Computed values

Crystal; Symmetry; Method; ⟨d_NN⟩ (Si site, 3-fold coordination) [Å]
LaYSc2Au4Si4; C2/m; r2SCAN meta-GGA; 2.465